HSE06 at r²SCAN's lattice gives H_i–F_O in anatase titania in I41/amd, #141 (charge +2, C1 but nearly Cs symmetry, local vibrational mode: the highest of 2, mainly a stretch of O-H) (remark: the defect's name may not fit its relaxed structure) a harmonic wavenumber of 3640 cm-1.

DFT (PBEsol) gives the band of the wag of NH2 bonded to Si (mixed with the Si-N stretch of NH2 bonded to Si; 3 modes per cell) at the reacting site before the step N-H* + SiMe3(NMe2) → N-SiMe3* + HNMe2 on 2×1-reconstructed (100) face of silicon with each row consisting of identically oriented NH2–Si–Si–H dimers (cell area 1.2 nm²) (remark: less sure, as it couples to atoms that were held) a harmonic wavenumber (intensity-weighted mean) of 516 cm-1.

r²SCAN+rVV10 gives the band of the antisymmetric Al-N stretch of NH bonded to three Al (mixed with the skeletal bend at NH bonded to three Al; skeletal bend at Al bonded to three N and O; 9 modes per cell) on AlN(10-10) fully covered with Al–OH and N–H groups (one adsorbate per top-layer Al or N) (cell area 0.9 nm²) a harmonic wavenumber (intensity-weighted mean) of 655 cm-1 and a harmonic wavenumber with D in place of H of 609 cm-1.

r2SCAN meta-GGA predicts that H_i–P_Se in 2H-tungsten(IV) selenide (2H polytype, at the measured lattice, charge 0, C3v symmetry, local vibrational mode: the highest of 4, mainly a stretch of P-H) has a harmonic wavenumber of 2444 cm-1 and a harmonic wavenumber (D in place of the defect's H) of 1756 cm-1.

DFT (PBEsol) gives the band of the symmetric Si-O stretch of OH bonded to Si (mixed with the Si-O stretch of OH bonded to Si; motion of the slab's own bonds; one mode per cell) on a-SiO2 surface at a coverage of 4.1 OH/nm² (cell area 1.5 nm²) (remark: such values missed their lab check in r2SCAN+rVV10; one small patch, and a learned potential made the glass) a harmonic wavenumber of 876 cm-1.

rev-vdW-DF2 predicts that the band of the antisymmetric N-H stretch of hydrogen-bonded NH2 bonded to Hf and Si (one mode per cell) at the reacting site after the step N-H* + Hf(OMe)4 → N-Hf(OMe)3* + MeOH on NH2/NH-terminated β-Si3N4(0001) (6.0 NH2 nm⁻², 6.0 NH nm⁻²) (cell area 1.5 nm²) (remark: such values missed their lab check in r2SCAN+rVV10; the product may have lower forms) has a harmonic wavenumber of 3390 cm-1.

PBEsol at r²SCAN's lattice gives C on O's site next to interstitial H in monoclinic ZrO2 in P21/c (charge -1, at a 4-fold site of O, C1 symmetry, local vibrational mode: the highest of 2, mainly a stretch of C-H) (remark: the structure may be metastable in r2SCAN) a harmonic wavenumber of 2831 cm-1.

PBEsol at r²SCAN's lattice gives C_Al–C_Al in sapphire (aluminium oxide) (charge +2, Ci symmetry, local vibrational mode: the 2nd highest of 6, shared by the defect's C and C) (remark: its lab check passed, but had no case like this) a harmonic wavenumber of 1482 cm-1.

ωB97X-D3(BJ) gives gaseous COCl2⁺ (doublet, cation of: carbonyl chloride) a harmonic wavenumber (mode 1 of 6 in ascending order) of 249 cm-1, a harmonic wavenumber (mode 2 of 6 in ascending order) of 302 cm-1, a harmonic wavenumber (mode 3 of 6 in ascending order) of 574 cm-1, a harmonic wavenumber (mode 4 of 6 in ascending order) of 650 cm-1, a harmonic wavenumber (mode 5 of 6 in ascending order) of 1015 cm-1 and a harmonic wavenumber (mode 6 of 6 in ascending order) of 1417 cm-1.

ωB97X-D3(BJ) gives gaseous ZrBr3⁻ (triplet, anion of: zirconium tribromide) (remark: a ground state's spin is unsure) a harmonic wavenumber (mode 1 of 6 in ascending order) of 10 cm-1, a harmonic wavenumber (mode 2 of 6 in ascending order) of 46 cm-1, a harmonic wavenumber (mode 3 of 6 in ascending order) of 49 cm-1, a harmonic wavenumber (mode 4 of 6 in ascending order) of 184 cm-1, a harmonic wavenumber (mode 5 of 6 in ascending order) of 228 cm-1 and a harmonic wavenumber (mode 6 of 6 in ascending order) of 269 cm-1.

DFT (PBEsol) predicts that the band of the Si-H stretch of SiH3 bonded to C (mixed with the Si-H stretch of SiH bonded to three C; the lower in wavenumber of 2 such; 2 modes per cell) at the reacting site after the step SiH4(g) → SiH3* + H* (at two bonded surface atoms (bare Si and bare C)) on otherwise H-saturated 4H-SiC(11-20) surface (cell area 1.1 nm²) (remark: the product may have lower forms) has a harmonic wavenumber (intensity-weighted mean) of 2110 cm-1.

rev-vdW-DF2 gives the band of the wag of OH2 bonded to Ga (mixed with the bend of OH bonded to Ga; the higher in wavenumber of 2 such; 2 modes per cell) on GaN(0001) slab with its topmost Ga atoms present as 75% Ga–OH and 25% Ga–H2O (cell area 1.0 nm²) (remark: the slab has an unscreened polarization field) a harmonic wavenumber (intensity-weighted mean) of 1082 cm-1.